Simulation summary

Within r²SCAN, NiSiO3 in R-3 is found to have a formation energy per atom of -2.2 eV per atom.